## am-InGaZnO₄, Ga atom (neighbours O at 1.82, 1.82, 1.87 and 1.89 Å; nearest metal Ga at 2.93 Å; 2.61 Å from the defect) at interstitial H (charge +1; as a hydroxyl; nearest metals Ga at 2.4 Å, Zn at 2.6 Å, Ga at 2.6 Å, Ga at 3.1 Å and Zn at 3.1 Å)
LAK on r²SCAN geometries results
remark: such values missed their lab check; a learned potential made the glass
nuclear quadrupole coupling constant C_Q of ⁷¹Ga: -23.1 MHz
electric field gradient asymmetry parameter: 0.67